Calculated properties

HSE06 gives neutral antisite iron on the molybdenum sublattice in KFeMo<sub>2</sub>O<sub>8</sub> in P-3 (36-atom cell, chemical potentials of the pure elements) (remark: doubtful: two programs disagree under PBEsol) a defect formation enthalpy ΔH<sub>f</sub> of 6.63 eV.

PET-MAD-S 1.6 (machine-learned potential) gives neutral antisite zirconium on the copper sublattice in ZrRh<sub>2</sub>Cu in Fm-3m (32-atom cell, chemical potentials of the pure elements) a defect formation enthalpy ΔH<sub>f</sub> of -1.47 eV.

BEEF-vdW gives a neutral vacancy on the zinc sublattice in Ag<sub>9</sub>Zn<sub>2</sub>Ga in P4/mmm (24-atom cell, chemical potentials of the pure elements) (remark: doubtful: it includes the strain energy of another functional's geometry) a defect formation enthalpy ΔH<sub>f</sub> of 0.47 eV.

MACE-MPA-0 (machine-learned potential) gives neutral interstitial nitrogen in HfCrAl<sub>4</sub> in Pmma (24-atom cell, chemical potentials of the pure elements) a defect formation enthalpy ΔH<sub>f</sub> of -1.54 eV.

SG4 predicts that a neutral Si-on-As antisite in MgRh6SiAs3 in P-6m2 (33-atom cell, from the pure elements) (remark: doubtful: it includes the strain energy of another functional's geometry) has a defect formation enthalpy ΔH<sub>f</sub> of -0.68 eV.

r2SCAN predicts that a neutral Ca vacancy in CaLa2Zn3 in P4/mmm (24-atom cell, from the pure elements) has a defect formation enthalpy ΔH<sub>f</sub> of 2.10 eV.

PBEsol gives a neutral Y vacancy in Y3O in P6322 (24-atom cell, Y-rich) a defect formation enthalpy ΔH<sub>f</sub> of 2.01 eV.

LDA gives a neutral vacancy on the germanium sublattice (site 6 of 13) in Sn<sub>3</sub>Ge<sub>13</sub> in Cm (48-atom supercell, Ge-rich conditions) (remark: doubtful: it includes the strain energy of another functional's geometry) a defect formation enthalpy ΔH<sub>f</sub> of 2.00 eV.

r2SCAN+SOC gives a neutral vacancy on the gold sublattice in Mg<sub>2</sub>Au<sub>2</sub>Ag in P4/mbm (30-atom cell, chemical potentials of the pure elements) (remark: doubtful: it includes the strain energy of another functional's geometry) a defect formation enthalpy ΔH<sub>f</sub> of 1.00 eV.

PET-OMat-S (machine-learned potential) gives neutral antisite germanium on the aluminum sublattice (next to 1 Al and 2 Ge) in Sr<sub>3</sub>Al<sub>2</sub>SnGe in Imm2 (35-atom cell, chemical potentials of the pure elements) a defect formation enthalpy ΔH<sub>f</sub> of -0.17 eV.

PBEsol predicts that the neutral tellurium self-interstitial in Ba<sub>2</sub>Bi<sub>2</sub>O<sub>2</sub>Te<sub>3</sub> in C2/m (27-atom cell, chemical potentials of the pure elements) has a defect formation enthalpy ΔH<sub>f</sub> of 2.09 eV.

r2SCAN+D3(BJ)-ATM predicts that a neutral P interstitial in CaTiP2O8 in C2/m (36-atom cell, from the pure elements) (remark: doubtful: it includes the strain energy of another functional's geometry) has a defect formation enthalpy ΔH<sub>f</sub> of 3.53 eV.

HSE06 predicts that a neutral vacancy on the zinc sublattice (site 4 of 4) in CdZn<sub>7</sub>O<sub>8</sub> in Pmm2 (32-atom cell, chemical potentials of the pure elements) (remark: doubtful: it includes the strain energy of another functional's geometry) has a defect formation enthalpy ΔH<sub>f</sub> of 7.01 eV.

BEEF-vdW predicts that a neutral vacancy on the copper sublattice in CrPt<sub>6</sub>Cu in Fm-3m (32-atom cell, chemical potentials of the pure elements) has a defect formation enthalpy ΔH<sub>f</sub> of 1.07 eV.

PBEsol predicts that a neutral Rb vacancy (site 3 of 3) in FrRb3Te2 in P-4m2 (24-atom cell, from the pure elements) has a defect formation enthalpy ΔH<sub>f</sub> of 2.59 eV.

HSE06 predicts that neutral antisite selenium on the sulfur sublattice in RbAg<sub>2</sub>PS<sub>2</sub>Se<sub>2</sub> in C2 (32-atom cell, chemical potentials of the pure elements) (remark: doubtful: it includes the strain energy of another functional's geometry) has a defect formation enthalpy ΔH<sub>f</sub> of 0.31 eV.

LDA predicts that the neutral cesium self-interstitial in CsCuSe in Cmcm (36-atom cell, chemical potentials of the pure elements) (remark: doubtful: it includes the strain energy of another functional's geometry) has a defect formation enthalpy ΔH<sub>f</sub> of 0.52 eV.

SevenNet-l3i5 (machine-learned potential) gives a neutral vacancy on the oxygen sublattice in TeOSe in P2<sub>1</sub>/m (24-atom cell, chemical potentials of the pure elements) (remark: doubtful: it includes the strain energy of another functional's geometry) a defect formation enthalpy ΔH<sub>f</sub> of 1.56 eV.

AM05 gives a neutral vacancy on the cadmium sublattice in pyrite-type CdO<sub>2</sub> (24-atom supercell, Cd-rich conditions) (remark: doubtful: it includes the strain energy of another functional's geometry) a defect formation enthalpy ΔH<sub>f</sub> of 2.82 eV.

HSE06 gives neutral antisite germanium on the lead sublattice in PbGe<sub>2</sub>Br<sub>6</sub> in R-3m (36-atom cell, chemical potentials of the pure elements) (remark: doubtful: it includes the strain energy of another functional's geometry) a defect formation enthalpy ΔH<sub>f</sub> of 0.95 eV.

HSE06 predicts that a neutral P vacancy in HfRh6SiP3 in P-6 (33-atom cell, from the pure elements) (remark: doubtful: it includes the strain energy of another functional's geometry) has a defect formation enthalpy ΔH<sub>f</sub> of 3.51 eV.

OFR2 gives neutral interstitial nitrogen in W<sub>5</sub>Mo<sub>3</sub> in R32 (32-atom supercell, W-rich conditions) (remark: doubtful: it includes the strain energy of another functional's geometry) a defect formation enthalpy ΔH<sub>f</sub> of -0.04 eV.

HSE06 predicts that neutral antisite arsenic on the gallium sublattice (site 2 of 3) in InGa<sub>3</sub>Al<sub>4</sub>As<sub>8</sub> in Pm (32-atom cell, chemical potentials of the pure elements) (remark: doubtful: it includes the strain energy of another functional's geometry) has a defect formation enthalpy ΔH<sub>f</sub> of 2.34 eV.

GAM predicts that a neutral H vacancy (site 2 of 3) in MnC6N6H8O2 in C2/m (46-atom cell, from the pure elements) (remark: doubtful: it includes the strain energy of another functional's geometry) has a defect formation enthalpy ΔH<sub>f</sub> of 1.87 eV.